{"compound": "PtNi₃Si₄", "space_group": "R3", "system": "+2.4% uniaxial strain along [0001]", "method": "DFT (LDA)", "cell length a [Å]": 6.406, "cell parameter along the c axis [Å]": 8.019, "density [g/cm³]": 8.451, "nearest-neighbor distance averaged over all atoms [Å]": 2.352, "d_min(Si–first shell) [Å]": 2.330, "longest Si–neighbour distance in the first coordination sphere [Å]": 2.979}
{"compound": "ordered Sn₀.₁₂₅Si₀.₈₇₅", "space_group": "Amm2", "system": "-1% biaxial strain in the (001) plane", "method": "DFT (r2SCAN)", "cell length a [Å]": 3.904, "lattice parameter b [Å]": 7.818, "cell parameter along the c axis [Å]": 11.25, "density [g/cm³]": 3.049, "nearest-neighbor distance averaged over all atoms [Å]": 2.372, "d_min(Sn–first shell) [Å]": 2.499}
{"compound": "Li₂Ca₂SbAs", "space_group": "Pmm2", "system": "+1.2% uniaxial strain along [100]", "method": "DFT (PBE)", "cell length a [Å]": 4.242, "lattice parameter b [Å]": 4.437, "cell parameter along the c axis [Å]": 7.681, "density [g/cm³]": 3.339, "nearest-neighbor distance averaged over all atoms [Å]": 2.753, "d_min(Ca–first shell) [Å]": 3.204}
{"compound": "rocksalt CaO", "system": "at 6 GPa", "lab value": "CaO (Fm-3m) at ambient pressure: density 3.32 g/cm³ (theoretical density); CaO (cF8, Fm-3m) at ambient pressure: a = 4.8 Å", "method": "DFT (r2SCAN)", "cell length a [Å]": 4.736, "density [g/cm³]": 3.507, "nearest-neighbor distance averaged over all atoms [Å]": 2.368, "d_min(O–first shell) [Å]": 2.368, "longest O–neighbour distance in the first coordination sphere [Å]": 2.368, "relative change in volume ΔV/V0 [%]": -4.526}
{"compound": "Pb₂BiTaO₆", "space_group": "R3̄", "method": "DFT (r2SCAN)", "cell length a [Å]": 6.115, "cell parameter along the c axis [Å]": 14.01, "density [g/cm³]": 9.890, "nearest-neighbor distance averaged over all atoms [Å]": 2.150}
{"compound": "GaB5P6", "space_group": "Cm", "system": "-0.75% biaxial strain in the (001) plane", "method": "DFT (PBE)", "cell length a [Å]": 17.21, "lattice parameter b [Å]": 3.265, "cell parameter along the c axis [Å]": 5.502, "density [g/cm³]": 3.327, "nearest-neighbor distance averaged over all atoms [Å]": 1.988, "d_min(P–first shell) [Å]": 1.919}
{"compound": "AuAlCl₄", "space_group": "C2/m", "system": "at 4 GPa", "method": "PBE+D3(BJ)", "cell length a [Å]": 10.91, "lattice parameter b [Å]": 3.360, "cell parameter along the c axis [Å]": 6.746, "density [g/cm³]": 5.088, "nearest-neighbor distance averaged over all atoms [Å]": 2.366, "d_min(Al–first shell) [Å]": 2.268}
{"compound": "KLaTi2O6", "space_group": "Pmm2", "method": "DFT (PBEsol)", "cell length a [Å]": 3.886, "lattice parameter b [Å]": 7.804, "cell parameter along the c axis [Å]": 3.887, "density [g/cm³]": 5.208, "nearest-neighbor distance averaged over all atoms [Å]": 2.088, "d_min(O–first shell) [Å]": 1.903}